DFT results

AuIn<sub>2</sub>Sn<sub>2</sub>Sb (space group R-3m, No. 166) by optB88-vdW (remark: doubtful: it includes the strain energy of another functional's geometry) => heat of formation 0.06 eV/atom
CuZr2Sb3 (space group P-4m2) by r²SCAN => heat of formation -0.53 eV/atom